Calculated properties

Q: What does HSE06 on r2SCAN geometries give for an H atom (neighbours In at 1.86 Å (which has 5 O), In at 1.87 Å (5 O); nearest O at 2.40 and 2.54 Å) at interstitial H (charge -1; as H on metal; nearest metals In at 1.9 Å, In at 1.9 Å, In at 2.7 Å, In at 2.7 Å and In at 3.4 Å) in In<sub>2</sub>O<sub>3</sub> in the amorphous phase (remark: such values missed their lab check, which had only other elements; a learned potential made the glass; usually not the lowest form at this charge; includes a lasting rearrangement of the glass)?
A: The quadrupole coupling C_Q of ²H is 0.074 MHz and the field-gradient asymmetry η is 0.09.

Task: estimate the r2SCAN meta-GGA result for an H atom (neighbours Ga at 1.66 Å (which has 3 O), Zn at 1.72 Å (3 O); nearest O at 2.72 and 2.77 Å) at an O vacancy holding one H (charge +1; as H on metal; the missing O was bonded to 1 In, 1 Ga and 1 Zn; nearest metals Ga at 1.6 Å, Zn at 2.0 Å, In at 2.4 Å, Zn at 3.5 Å and Zn at 3.7 Å) in amorphous In-Ga-Zn oxide (In:Ga:Zn = 2:1:2) (remark: such values missed their lab check, which had only other elements; a learned potential made the glass).
Answer: quadrupole coupling C_Q of ²H 0.068 MHz and field-gradient asymmetry η 0.32

Q: What does HSE06 on r2SCAN geometries give for an H atom (neighbours Ga at 1.78 Å (which has 3 O), Zn at 1.88 Å (3 O), Zn at 1.95 Å (3 O); nearest O at 2.68 and 2.73 Å) at an O vacancy holding one H (charge -1; as H on metal; the missing O was bonded to 1 Ga and 3 Zn; nearest metals Ga at 1.8 Å, Zn at 1.9 Å, Zn at 2.2 Å, Zn at 2.6 Å and Zn at 3.3 Å) in amorphous InGaZnO_x (In/Ga/Zn molar ratio 1/3/6) (remark: such values missed their lab check, which had only other elements; a learned potential made the glass; metals trap two of the electrons, and in HSE06 such forms are almost never as stable as charge +1; the sign means little, as η is near 1)?
A: The quadrupole coupling C_Q of ²H is -0.030 MHz and the field-gradient asymmetry η is 0.90.

Task: estimate the HSE06 on r2SCAN geometries result for an H atom (of a hydroxyl; nearest O at 0.977 and 1.86 Å; its O has Zn at 2.04 Å (which has 3 O), Ga at 2.06 Å (5 O), Ga at 2.20 Å (5 O)) at interstitial H (charge -1; as a hydroxyl; nearest metals Ga at 2.2 Å, Zn at 2.4 Å, Ga at 2.4 Å, In at 2.9 Å and Ga at 3.0 Å) in InGaZnO<sub>4</sub> in the amorphous phase (remark: such values missed their lab check, which had only other elements; a learned potential made the glass; metals trap two of the electrons, and in HSE06 such forms are almost never as stable as charge +1; includes a lasting rearrangement of the glass).
Answer: quadrupole coupling C_Q of ²H 0.258 MHz and field-gradient asymmetry η 0.03

Task: estimate the LAK on r2SCAN geometries result for an H atom (of a hydroxyl; nearest O at 0.993 and 1.68 Å; its O has Ga at 1.96 Å (which has 5 O), In at 2.26 Å (6 O)) at interstitial H (charge -1; as a hydroxyl; nearest metals Ga at 2.6 Å, In at 2.7 Å, In at 2.8 Å, In at 2.9 Å and Zn at 2.9 Å) in amorphous InGaZnO_x (In/Ga/Zn molar ratio 1/4/1) (remark: such values missed their lab check, which had only other elements; a learned potential made the glass; metals trap two of the electrons, and in HSE06 such forms are almost never as stable as charge +1; includes a lasting rearrangement of the glass).
Answer: quadrupole coupling C_Q of ²H 0.203 MHz and field-gradient asymmetry η 0.04

Task: estimate the LAK on r2SCAN geometries result for an H atom (neighbours Zn at 1.60 Å (which has 3 O), Zn at 1.76 Å (3 O); nearest O at 2.60 and 2.72 Å) at interstitial H (charge -1; as H on metal; nearest metals Zn at 1.6 Å, Zn at 1.8 Å, Zn at 2.8 Å, Zn at 3.2 Å and Ga at 3.3 Å) in amorphous GaZnO_x (Ga/Zn = 1/2) (remark: such values missed their lab check, which had only other elements; a learned potential made the glass; usually not the lowest form at this charge; includes a lasting rearrangement of the glass).
Answer: quadrupole coupling C_Q of ²H 0.059 MHz and field-gradient asymmetry η 0.54

Q: What does LAK on r2SCAN geometries give for an H atom (neighbours Ga at 1.76 Å (which has 2 O), In at 2.05 Å (5 O); nearest O at 2.72 and 2.77 Å) at an O vacancy holding one H (charge -1; as H on metal; the missing O was bonded to 3 In and 1 Ga; nearest metals In at 2.1 Å, Ga at 2.2 Å, In at 2.5 Å, In at 2.7 Å and In at 3.7 Å) in amorphous InGaO_x (In/Ga = 3/1) (remark: such values missed their lab check, which had only other elements; a learned potential made the glass; it may ionize in a larger cell; metals trap two of the electrons, and in HSE06 such forms are almost never as stable as charge +1)?
A: The quadrupole coupling C_Q of ²H is 0.055 MHz and the field-gradient asymmetry η is 0.11.

Q: What does r2SCAN meta-GGA give for an H atom (neighbours Ga at 1.58 Å (which has 3 O); nearest O at 2.44 and 2.53 Å) at an O vacancy holding two H (charge 0; as two H on metals; the missing O was bonded to 2 Ga and 1 Zn; nearest metals Ga at 1.7 Å, Zn at 2.0 Å, Ga at 2.0 Å, Ga at 3.1 Å and In at 3.4 Å) in amorphous InGaZnO_x (In/Ga/Zn molar ratio 1/3/2) (remark: such values missed their lab check, which had only other elements; a learned potential made the glass)?
A: The quadrupole coupling C_Q of ²H is 0.071 MHz and the field-gradient asymmetry η is 0.19.

Task: estimate the LAK on r2SCAN geometries result for an H atom (of a hydroxyl; nearest O at 0.970 and 2.34 Å; its O has Ga at 2.05 Å (which has 4 O), Zn at 2.07 Å (4 O), In at 2.28 Å (5 O)) at interstitial H (charge -1; as a hydroxyl; nearest metals Ga at 2.3 Å, Zn at 2.3 Å, In at 2.6 Å, Ga at 2.8 Å and Ga at 3.0 Å) in amorphous InGaZnO_x (In/Ga/Zn molar ratio 1/2/1) (remark: such values missed their lab check, which had only other elements; a learned potential made the glass; it may ionize in a larger cell; metals trap two of the electrons, and in HSE06 such forms are almost never as stable as charge +1).
Answer: quadrupole coupling C_Q of ²H 0.289 MHz and field-gradient asymmetry η 0.04

Q: What does LAK on r2SCAN geometries give for an H atom (of a hydroxyl; nearest O at 0.972 and 2.37 Å; its O has In at 2.32 Å (which has 6 O), In at 2.34 Å (6 O), In at 2.36 Å (6 O)) at interstitial H (charge +1; as a hydroxyl; nearest metals In at 2.6 Å, In at 2.6 Å, In at 2.7 Å, In at 3.1 Å and In at 3.3 Å) in amorphous In-Ga-Zn oxide (In:Ga:Zn = 3:1:2) (remark: such values missed their lab check, which had only other elements; a learned potential made the glass)?
A: The quadrupole coupling C_Q of ²H is 0.289 MHz and the field-gradient asymmetry η is 0.03.

Q: What does LAK on r2SCAN geometries give for an H atom (neighbours Ga at 1.69 Å (which has 4 O), Ga at 1.76 Å (5 O); nearest O at 2.45 and 2.46 Å) at interstitial H (charge -1; as H on metal; nearest metals Ga at 1.7 Å, Ga at 1.8 Å, Ga at 3.2 Å, Ga at 3.3 Å and Ga at 3.6 Å) in amorphous GaZnO_x (Ga/Zn = 2/1) (remark: such values missed their lab check, which had only other elements; a learned potential made the glass; usually not the lowest form at this charge; includes a lasting rearrangement of the glass)?
A: The quadrupole coupling C_Q of ²H is 0.056 MHz and the field-gradient asymmetry η is 0.61.

Task: estimate the LAK on r2SCAN geometries result for an H atom (neighbours Zn at 1.62 Å (which has 3 O), Zn at 1.71 Å (3 O); nearest O at 2.56 and 2.58 Å) at an O vacancy holding two H (charge 0; as two H on metals; the missing O was bonded to 1 In and 3 Zn; nearest metals Zn at 1.9 Å, Zn at 2.1 Å, Zn at 2.3 Å, In at 2.6 Å and Zn at 3.1 Å) in amorphous InGaZnO_x (In/Ga/Zn molar ratio 1/1/4) (remark: such values missed their lab check, which had only other elements; a learned potential made the glass).
Answer: quadrupole coupling C_Q of ²H 0.058 MHz and field-gradient asymmetry η 0.64

Q: What does LAK on r2SCAN geometries give for an H atom (neighbours Ga at 1.58 Å (which has 4 O); nearest O at 2.46 and 2.58 Å) at interstitial H (charge -1; as H on metal; nearest metals Ga at 1.6 Å, Ga at 2.5 Å, Ga at 2.6 Å, Ga at 2.8 Å and Ga at 3.7 Å) in Ga<sub>2</sub>O<sub>3</sub> in the amorphous phase (remark: such values missed their lab check, which had only other elements; a learned potential made the glass; usually not the lowest form at this charge; includes a lasting rearrangement of the glass)?
A: The quadrupole coupling C_Q of ²H is 0.067 MHz and the field-gradient asymmetry η is 0.10.

Q: What does r2SCAN meta-GGA give for an H atom (neighbours Ga at 1.67 Å (which has 4 O), Zn at 1.78 Å (3 O); nearest O at 2.58 and 2.62 Å) at an O vacancy holding one H (charge +1; as H on metal; the missing O was bonded to 2 Ga and 1 Zn; nearest metals Ga at 1.9 Å, Zn at 1.9 Å, Ga at 2.4 Å, Ga at 2.4 Å and Ga at 3.4 Å) in amorphous InGaZnO_x (In/Ga/Zn molar ratio 2/1/1) (remark: such values missed their lab check, which had only other elements; a learned potential made the glass)?
A: The quadrupole coupling C_Q of ²H is 0.071 MHz and the field-gradient asymmetry η is 0.15.

Task: estimate the HSE06 on r2SCAN geometries result for an H atom (of a hydroxyl; nearest O at 1.007 and 1.57 Å; its O has Zn at 1.91 Å (which has 4 O), Zn at 1.97 Å (4 O), Zn at 2.12 Å (5 O)) at interstitial H (charge -1; as a hydroxyl; nearest metals Zn at 2.5 Å, Zn at 2.6 Å, Zn at 2.6 Å, In at 2.9 Å and In at 2.9 Å) in amorphous InGaZnO_x (In/Ga/Zn molar ratio 5/1/3) (remark: such values missed their lab check, which had only other elements; a learned potential made the glass; metals trap two of the electrons, and in HSE06 such forms are almost never as stable as charge +1; includes a lasting rearrangement of the glass).
Answer: quadrupole coupling C_Q of ²H 0.174 MHz and field-gradient asymmetry η 0.02

Q: What does HSE06 on r2SCAN geometries give for an H atom (neighbours Ga at 1.65 Å (which has 3 O), Ga at 1.75 Å (4 O); nearest O at 2.53 and 2.53 Å) at an O vacancy holding one H (charge -1; as H on metal; the missing O was bonded to 1 In and 2 Ga; nearest metals Ga at 1.6 Å, Ga at 2.2 Å, In at 2.5 Å, Ga at 2.7 Å and Ga at 3.5 Å) in amorphous InGaZnO_x (In/Ga/Zn molar ratio 2/3/1) (remark: such values missed their lab check, which had only other elements; a learned potential made the glass; it may ionize in a larger cell; metals trap two of the electrons, and in HSE06 such forms are almost never as stable as charge +1)?
A: The quadrupole coupling C_Q of ²H is 0.103 MHz and the field-gradient asymmetry η is 0.05.

Task: estimate the LAK on r2SCAN geometries result for an H atom (neighbours In at 2.01 Å (which has 5 O), In at 2.02 Å (5 O); nearest O at 2.58 and 2.76 Å) at an O vacancy holding two H (charge 0; as two H on metals; the missing O was bonded to 3 In; nearest metals In at 2.0 Å, In at 2.4 Å, In at 2.5 Å, In at 2.6 Å and In at 3.1 Å) in amorphous In-Ga-Zn oxide (In:Ga:Zn = 5:1:6) (remark: such values missed their lab check, which had only other elements; a learned potential made the glass; includes a lasting rearrangement of the glass).
Answer: quadrupole coupling C_Q of ²H 0.042 MHz and field-gradient asymmetry η 0.20

Q: What does r2SCAN meta-GGA give for an H atom (of a hydroxyl; nearest O at 0.989 and 1.61 Å; its O has In at 2.11 Å (which has 5 O), In at 2.12 Å (6 O)) at interstitial H (charge -1; as a hydroxyl; nearest metals Ga at 2.6 Å, In at 2.6 Å, In at 2.6 Å, In at 2.7 Å and In at 3.2 Å) in amorphous InGaO_x (In/Ga = 1/1) (remark: such values missed their lab check, which had only other elements; a learned potential made the glass; it may ionize in a larger cell; metals trap two of the electrons, and in HSE06 such forms are almost never as stable as charge +1)?
A: The quadrupole coupling C_Q of ²H is 0.213 MHz and the field-gradient asymmetry η is 0.06.

Task: estimate the HSE06 on r2SCAN geometries result for an H atom (of a hydroxyl; nearest O at 0.973 and 2.00 Å; its O has Ga at 1.88 Å (which has 4 O), In at 2.14 Å (6 O)) at interstitial H (charge +1; as a hydroxyl; nearest metals Ga at 2.4 Å, Ga at 2.6 Å, In at 2.7 Å, Ga at 2.9 Å and Ga at 3.6 Å) in amorphous InGaO_x (In/Ga = 1/5) (remark: such values missed their lab check, which had only other elements; a learned potential made the glass).
Answer: quadrupole coupling C_Q of ²H 0.271 MHz and field-gradient asymmetry η 0.05

Task: estimate the HSE06 on r2SCAN geometries result for an H atom (of a hydroxyl; nearest O at 0.993 and 1.78 Å; its O has Zn at 1.92 Å (which has 4 O), Zn at 2.03 Å (4 O), Zn at 2.14 Å (4 O)) at interstitial H (charge -1; as a hydroxyl; nearest metals Zn at 2.4 Å, Zn at 2.4 Å, Zn at 2.6 Å, Zn at 2.6 Å and Zn at 2.7 Å) in amorphous GaZnO_x (Ga/Zn = 1/5) (remark: such values missed their lab check, which had only other elements; a learned potential made the glass; metals trap two of the electrons, and in HSE06 such forms are almost never as stable as charge +1; includes a lasting rearrangement of the glass).
Answer: quadrupole coupling C_Q of ²H 0.212 MHz and field-gradient asymmetry η 0.07

Task: estimate the HSE06 on r2SCAN geometries result for an H atom (neighbours In at 1.86 Å (which has 5 O), In at 2.12 Å (5 O); nearest O at 2.46 and 2.62 Å) at interstitial H (charge -1; as H on metal; nearest metals In at 1.9 Å, In at 2.1 Å, In at 2.9 Å, In at 3.2 Å and In at 3.7 Å) in amorphous InGaZnO_x (In/Ga/Zn molar ratio 3/1/1) (remark: such values missed their lab check, which had only other elements; a learned potential made the glass; usually not the lowest form at this charge; includes a lasting rearrangement of the glass).
Answer: quadrupole coupling C_Q of ²H 0.034 MHz and field-gradient asymmetry η 0.67

Q: What does HSE06 on r2SCAN geometries give for an H atom (neighbours Zn at 1.71 Å (which has 3 O), In at 1.99 Å (5 O), In at 2.45 Å (4 O); nearest O at 2.61 and 2.65 Å) at an O vacancy holding one H (charge +1; as H on metal; the missing O was bonded to 2 In and 2 Zn; nearest metals Zn at 1.8 Å, In at 2.1 Å, In at 2.3 Å, Zn at 2.5 Å and In at 3.1 Å) in amorphous InGaZnO_x (In/Ga/Zn molar ratio 1/1/2) (remark: such values missed their lab check, which had only other elements; a learned potential made the glass)?
A: The quadrupole coupling C_Q of ²H is 0.043 MHz and the field-gradient asymmetry η is 0.40.

Q: What does LAK on r2SCAN geometries give for an H atom (of a hydroxyl; nearest O at 0.985 and 1.95 Å; its O has Zn at 2.08 Å (which has 4 O), In at 2.18 Å (5 O), In at 2.35 Å (6 O)) at interstitial H (charge +1; as a hydroxyl; nearest metals In at 2.5 Å, In at 2.7 Å, Zn at 2.7 Å, In at 2.9 Å and In at 3.1 Å) in amorphous InGaZnO_x (In/Ga/Zn molar ratio 10/1/1) (remark: such values missed their lab check, which had only other elements; a learned potential made the glass)?
A: The quadrupole coupling C_Q of ²H is 0.238 MHz and the field-gradient asymmetry η is 0.05.

Q: What does LAK on r2SCAN geometries give for an H atom (of a hydroxyl; nearest O at 0.976 and 2.23 Å; its O has Ga at 1.96 Å (which has 5 O), In at 2.37 Å (5 O), In at 2.40 Å (6 O)) at interstitial H (charge +1; as a hydroxyl; nearest metals Ga at 2.4 Å, In at 2.6 Å, In at 2.7 Å, In at 3.0 Å and Ga at 3.3 Å) in amorphous InGaZnO_x (In/Ga/Zn molar ratio 2/2/1) (remark: such values missed their lab check, which had only other elements; a learned potential made the glass; includes a lasting rearrangement of the glass)?
A: The quadrupole coupling C_Q of ²H is 0.266 MHz and the field-gradient asymmetry η is 0.05.